DFT results

KBe2BO3H2 (space group R32) was studied in r2SCAN meta-GGA, where its hole mass (harmonic mean over directions) equals 1.952 m_e.